[r2SCAN+rVV10] 4H-SiC(000-1), with one H on each top C atom, after replacing 3.1 H per nm² by I, 0.98 nm² cell (remark: on the hexagonally stacked one of this polytype's two terraces; this method missed its lab check on level shifts): modification-induced vacuum level shift, measured against the potential deep inside the slab = 1.08 eV
[rev-vdW-DF2//r2SCAN+rVV10] bare SrO-terminated tetragonal SrTiO3(001) after adsorption of 7.4 HF per nm², A = 1.21 nm² per surface cell (remark: a rebuilt layer, which a real surface needn't reach): modification-induced vacuum level shift, measured against the potential deep inside the slab = 2.42 eV
[rev-vdW-DF2//r2SCAN+rVV10] initially bare monoclinic ZrO2(-111), after adsorbing 1.5 HCl per nm², 1.33 nm² cell: modification-induced vacuum level shift, measured against the potential deep inside the slab = 0.15 eV
[HSE06//r2SCAN+rVV10] Ge(110) with a full top-site H termination (one H per top Ge atom) after adsorbing 0.7 HF per nm², A = 1.36 nm² per surface cell (remark: a rebuilt layer, which a real surface needn't reach; r2SCAN+rVV10 missed its lab check on level shifts): modification-induced vacuum level shift, measured against the potential deep inside the slab = 0.45 eV
[r2SCAN+rVV10] a rearranged form of bare β-Si3N4(0001), after adsorbing 4.7 HF per nm², 1.50 nm² cell (remark: a rebuilt layer, which a real surface needn't reach): modification-induced vacuum level shift, measured against the potential deep inside the slab = -0.25 eV
[rev-vdW-DF2//r2SCAN+rVV10] initially clean α-Al2O3(1-102) surface after adsorption of 4.1 HBr molecules per nm², A = 1.22 nm² per surface cell: modification-induced vacuum level shift, measured against the potential deep inside the slab = 1.72 eV